Computed values

r2SCAN+rVV10 run on Cr2InTl3Se6 (C2/m, No. 12) finished: formation energy = -0.68 eV per atom
DFT (r2SCAN) run on Al2GaZnBa (I4mm, No. 107) finished: field gradient Vzz (Ba) = 4.09 ×10²¹ V/m², field gradient's asymmetry (Ba) = 0.00, quadrupole coupling size (Ba) = 23.3 MHz, highest NQR line (Ba) = 11.7 MHz, field gradient Vzz (Zn) = -0.35 ×10²¹ V/m², field gradient's asymmetry (Zn) = 0.00
r2SCAN+U run on NpU2Ba3O9 (C2/m, No. 12) finished: hole mass (along b) = 2.5 m_e, hole mass (at 16° from [10−1]) = 4.6 m_e, hole mass (at 3° from [101]) = 47 m_e
DFT (r2SCAN) run on Au2Pd8B (Imm2, No. 44) finished: unscreened plasma energy of free electrons = 4.00 eV, least unscreened plasma energy over polarisations = 3.33 eV, plasmonic quality −ε1/ε2 at 633 nm = 0.32, sunlight absorbed by an opaque piece = 35 %, daylight through a 10 nm film = 24 %, width of hyperbolic range = 0.00 eV